Simulation summary

C8O4Se2 (space group Pca21) by r²SCAN+D3(BJ) -> computed lowest direct bandgap 1.618 eV
Pb2H3Br (space group P-3m1) by SevenNet-0 (machine-learned potential) (remark: doubtful: it relaxed to a cell whose proportions differ from the given one's by over 8%) -> E_f 0.1 eV per atom
Ti2ZrTaW4Si4 (space group Amm2) by optB86b-vdW (remark: doubtful: it includes the strain energy of another functional's geometry) -> E_f -0.4 eV per atom
Bi3IrMn (space group Cmmm) by optB86b-vdW -> magnetic moment 0.8 Bohr magnetons per atom
Sn2YLaSb2O12 (space group P31m), +0.75% isotropic strain within the (0001) plane by PET-MAD-S 1.6 (machine-learned potential) -> atomic volume 14 Å3/atom
Ti2N2S (space group Cmc21), +1% uniaxial strain along [001] by r²SCAN -> first-shell Ti bond distance (max.) 1.911 Å, average transverse strain -0.230 %
Zn4Nb (space group R-3m) by PET-OMat-S (machine-learned potential) (remark: without LO-TO splitting) -> ω_max(Γ) 204 1/cm
GaAl4P5 (space group I-4) by PBEsol -> lowest Γ-point phonon frequency excluding acoustic modes (imaginary reported as negative) 131.5 1/cm
Al3PAs2 (space group P-3m1) by WC -> computed bandgap energy 0.0 eV
In2Sc6CN (space group P4/mmm), under +0.75% shear between [110] and [001] by r²SCAN -> near-Fermi-level density of states (DOS, window half-width ≈ 0.2 eV) 0.370 states/eV per atom, elastic strain energy 0.286 meV per atom, tangential stress 0.669 GPa
TiAg2Cl6 (space group R-3) by rev-vdW-DF2 -> C13 16.76 GPa, C33 40.65 GPa, C44 7.61 GPa, isotropic Poisson ratio (VRH) 0.359, polycrystalline longitudinal sound velocity 3.033 km/s, transverse elastic wave velocity in the polycrystal 1.421 km/s
GaAlIn2S4 (space group P1) by r²SCAN -> relative energy vs. the C2 ordering with 100% heteroatomic pairs -0.590 meV per atom
Sn3TiS7Se (space group R3m) by MVS -> CBM effective mass 0.69 m_0
Pd3Cu3Au2 (space group Cmmm) by EAM (force field) -> atomic volume 14 Å3/atom
WCo3Al2 (space group P4/mmm) by MACE-MPA-0 (machine-learned potential) -> E_f -0.4 eV per atom
CH2ClI (space group Pna21) by TASK -> hole conductivity effective mass (directional harmonic mean) 3.101 m_0